First-principles data

Task: estimate the DFT-r2SCAN result for the (11-20) surface of Mg7Pd2Ag in P3m1 (4.6 Å film).
Answer: surface energy 0.80 J/m²

Task: estimate the WC result for the (001) surface plane of HgPd in P2_13, #198 (7.8 Å thin film) (remark: doubtful: it includes the strain energy of another functional's geometry).
Answer: surface energy 1.24 J/m²